[DD-RSH-CAM] cubic aluminum antimonide, bismuth incorporated on the antimony sublattice (BiSb): single stable charge state of the dopant = 0.00 e
[DD-RSH-CAM] GaAlSb2 [P-4m2], Gd on Ga's site, an ordered alloy: single stable charge state of the dopant = 0.00 e